Computed values

CaAsS3 (R-3) | r²SCAN+D3(BJ) | ρ: 2.838 g/cm^3 | mean nearest-neighbour (NN) spacing: 2.296 angstrom | unit cell dimension a: 6.595 angstrom | length of lattice vector c: 19.68 angstrom | ⟨d$_{NN}$⟩ (As site, 4-fold coordination): 2.222 angstrom
InPd$_3$Sb$_6$Sn$_2$ (R-3) | r2SCAN | ρ: 7.821 g/cm^3 | mean nearest-neighbour (NN) spacing: 2.705 angstrom | unit cell dimension a: 9.403 angstrom | length of lattice vector c: 11.66 angstrom | ⟨d$_{NN}$⟩ (In site, 6-fold coordination): 2.978 angstrom
CdCuSe$_4$Ti (I-4) | r2SCAN | ρ: 4.902 g/cm^3 | mean nearest-neighbour (NN) spacing: 2.436 angstrom | unit cell dimension a: 5.626 angstrom | length of lattice vector c: 11.55 angstrom | ⟨d$_{NN}$⟩ (Cu site, 4-fold coordination): 2.406 angstrom
PbTa$_3$ (I-42m) | r2SCAN | ρ: 15.54 g/cm^3 | mean nearest-neighbour (NN) spacing: 2.784 angstrom | unit cell dimension a: 10.61 angstrom | length of lattice vector c: 5.697 angstrom | ⟨d$_{NN}$⟩ (Pb site, 9-fold coordination): 2.934 angstrom
PtAu3Cu2Al10 (Amm2) | r2SCAN | ρ: 7.935 g/cm^3 | mean nearest-neighbour (NN) spacing: 2.622 angstrom | unit cell dimension a: 5.932 angstrom | lattice parameter b: 5.451 angstrom | length of lattice vector c: 15.31 angstrom | ⟨d$_{NN}$⟩ (Au site, 12-fold coordination): 2.851 angstrom
Nb$_2$Ni (Fmmm) | r2SCAN | ρ: 8.799 g/cm^3 | mean nearest-neighbour (NN) spacing: 2.610 angstrom | unit cell dimension a: 3.556 angstrom | lattice parameter b: 4.192 angstrom | length of lattice vector c: 12.38 angstrom | ⟨d$_{NN}$⟩ (Ni site, 12-fold coordination): 2.731 angstrom
ZrW2S4Se2 (P-3m1) | r²SCAN+rVV10 | ρ: 6.733 g/cm^3 | mean nearest-neighbour (NN) spacing: 2.493 angstrom | unit cell dimension a: 3.436 angstrom | length of lattice vector c: 17.98 angstrom | ⟨d$_{NN}$⟩ (Zr site, 6-fold coordination): 2.521 angstrom
GeNi$_4$TiZn$_2$ (P4/mmm) | r2SCAN | ρ: 8.346 g/cm^3 | mean nearest-neighbour (NN) spacing: 2.489 angstrom | unit cell dimension a: 4.110 angstrom | length of lattice vector c: 5.724 angstrom | ⟨d$_{NN}$⟩ (Ti site, 14-fold coordination): 2.688 angstrom
BiEuLi (P6$_3$/mmc) | PBEsol | ρ: 7.853 g/cm^3 | mean nearest-neighbour (NN) spacing: 2.989 angstrom | unit cell dimension a: 4.830 angstrom | length of lattice vector c: 7.701 angstrom | ⟨d$_{NN}$⟩ (Eu site, 12-fold coordination): 3.389 angstrom
Mn4IrRhSi2 (P-4m2) | PBEsol | ρ: 9.975 g/cm^3 | mean nearest-neighbour (NN) spacing: 2.486 angstrom | unit cell dimension a: 4.066 angstrom | length of lattice vector c: 5.751 angstrom | ⟨d$_{NN}$⟩ (Mn site, 8-fold coordination): 2.490 angstrom
In$_4$P$_4$SeZn (R3m) | r2SCAN | ρ: 4.788 g/cm^3 | mean nearest-neighbour (NN) spacing: 2.496 angstrom | unit cell dimension a: 4.153 angstrom | length of lattice vector c: 50.68 angstrom | ⟨d$_{NN}$⟩ (Se site, 4-fold coordination): 2.568 angstrom
Cu$_3$S$_4$Sb (P-43m), -1% (110) biaxial strain | r2SCAN | ρ: 4.313 g/cm^3 | mean nearest-neighbour (NN) spacing: 2.390 angstrom | d$_{max}$ from S to its first coordination shell: 2.434 angstrom | out-of-plane strain normal to (110): 0.787 %; vs experiment: unstrained Cu3S4Sb (famatinite, I-42m): density = 4.52 g/cm³ (given as specific gravity)
Cu3SbSe4 (Amm2) | r2SCAN | ρ: 5.993 g/cm^3 | mean nearest-neighbour (NN) spacing: 2.426 angstrom; vs experiment: Cu3SbSe4 (sphalerite): density = 6 g/cm³ (experimental)
La$_3$Rh$_4$Si$_4$ (Immm) | r2SCAN | ρ: 7.248 g/cm^3 | mean nearest-neighbour (NN) spacing: 2.622 angstrom | unit cell dimension a: 4.152 angstrom | lattice parameter b: 4.195 angstrom | length of lattice vector c: 24.75 angstrom | average Si-site bond length (first coordination sphere): 2.430 angstrom
CoF$_6$Y (R-3) | r2SCAN | ρ: 3.794 g/cm^3 | mean nearest-neighbour (NN) spacing: 1.942 angstrom | unit cell dimension a: 5.268 angstrom | length of lattice vector c: 14.30 angstrom | ⟨d$_{NN}$⟩ (Y site, 6-fold coordination): 2.180 angstrom
ZnTe (P63/mmc), started as Cmcm | PBEsol | ρ: 5.752 g/cm^3 | mean nearest-neighbour (NN) spacing: 2.581 angstrom | unit cell dimension a: 4.471 angstrom | length of lattice vector c: 6.437 angstrom | minimum Zn–neighbor distance d$_{min}$: 2.581 angstrom; vs experiment: ZnTe (F-43m): density = 5.636 g/cm³ (300 K)